Computed values

At the DD-r2SCANH level, Na5H4F (R-3m, rhombohedral) (-0.5% equibiaxial strain in (0001)) shows a calculated direct band gap of 7.173 eV. According to DFT-PBEsol, NbKO3 (Pm-3m, cubic) ([001] axis strained uniaxially by +0.5%) has an energy at which optical absorption first reaches 10 per micrometre of 2.398 eV, a reflectivity R(λ = 589 nm) of 24.32 %, a refractive index at 589 nm of 2.945, an optical constant k at λ = 589 nm of 0.029 and a refractive index at 193 nm of 1.777. Experimentally, unstrained NbKO3 (Amm2) has a refractive index of 2.33 (at 633 nm). According to MACE-MPA-0 (machine-learned potential), Al4RuPt2 (R3m, rhombohedral) has an E_form of -0.40 eV atom⁻¹. According to rVV10, C16H4I4N4 (P-1, triclinic) (remark: doubtful) has a conduction-band effective mass of 3.34 m_e. According to DFT-r2SCAN, Rb3SiTe3 (C2/m, monoclinic) has a minimum optical phonon frequency ω_min at the Γ point (imaginary modes negative) of 37.99 cm⁻¹. At the DFT-PBEsol level, Al8Ni2Co (P-1, triclinic) (remark: doubtful: it relaxed to a cell whose proportions differ from the given one's by over 8%) shows a minimum optical phonon frequency ω_min at the Γ point (imaginary modes negative) of 84.11 cm⁻¹. According to DFT (LDA), gamma′-Co3Ti ([111] axis strained uniaxially by +2.4%) has an average DOS within approximately ±0.2 eV of the Fermi level of 1.363 states/eV per atom, an average band velocity magnitude at EF of 2.405 10⁵ m/s, a spin polarisation of the electronic states near the Fermi level of -9.31 % and a maximum site-projected spin moment of 0.098 μB. At the BEEF-vdW level, Sr2CdAsSb (Cmc21) shows a calculated direct band gap of 0.519 eV. According to DFT-PBEsol, NbV2Ge2Si4 (Fmm2) has a Debye temperature derived from elastic moduli of 628.3 K. At the HISS level, Sn6AuNi (R-3, rhombohedral) shows an average DOS within approximately ±0.2 eV of the Fermi level of 0.277 states/eV per atom. According to DFT-PBEsol, BiCdAsO5 (P-1, triclinic) (+3% equibiaxial strain in (001)) has a total energy per atom referenced to zero strain of 7.041 meV atom⁻¹ and a half-trace of the in-plane stress tensor (compression negative) of 2.679 GPa. At the DFT (LDA) level, CaP2GeO6 (R-3, rhombohedral) (remark: doubtful: it includes the strain energy of another functional's geometry) shows an E_form of -2.03 eV atom⁻¹. According to DFT-HSE06, Ni2SiO4 (Fd-3m) (at 10 GPa) has a calculated E_gap of 4.66 eV. According to EAM (force field), TiTa2W6 (P-31m) has a minimum optical phonon frequency ω_min at the Γ point (imaginary modes negative) of 85.28 cm⁻¹. At the DFT-r2SCAN level, Sn4Cu3Ag9 (Pm, monoclinic) (-3% equibiaxial strain in (010)) shows a volume of 17.2 Å3/atom. At the EAM (force field) level, PtCu3Ag3 (Cmcm, orthorhombic) (+1% equibiaxial strain in (100)) shows a volume of 14.4 Å3/atom.